* TaS2, nanosheet: HSE06 (remark: doubtful: this k-mesh is coarse for a metal) workfunction 5.0 eV
* TiZrWS6, nanosheet: PBEsol workfunction 5.6 eV
* MoHfSe4, nanosheet: vdW-DF-cx workfunction 5.8 eV
* In2Te3, nanosheet: PBE workfunction 5.4 eV
* TaAlS2Se2, nanosheet: PBE workfunction 5.6 eV
* MoCrO6, nanosheet: PBE (remark: doubtful) workfunction 7.9 eV
* TiSSe, nanosheet: RPBE workfunction 5.4 eV
* NiSe, sheet, +4% biaxial strain in its plane: PBE workfunction 4.6 eV
* SnZrS2Se2, nanosheet: PBEsol workfunction 5.9 eV
* ReWSSe3, nanosheet, -1.5% biaxial strain in its plane: PBEsol (remark: doubtful) workfunction 4.1 eV
* CdSiS3, nanosheet: HSE06 (remark: doubtful: this k-mesh is coarse for a metal) workfunction 4.9 eV
* GeSSe, nanosheet: PBEsol (remark: doubtful) workfunction 5.9 eV
* TiZrAs2Br2, nanosheet: PBE workfunction 5.0 eV
* InAuTe2, nanosheet: r²SCAN workfunction 4.2 eV
* SnZrP2Cl2, nanosheet, on the lattice of ZrTiP2Cl2: LDA (remark: doubtful) workfunction 4.9 eV
* SnGeIn4Te8, sheet: HSE06 (remark: doubtful: this k-mesh is coarse for a metal) workfunction 5.3 eV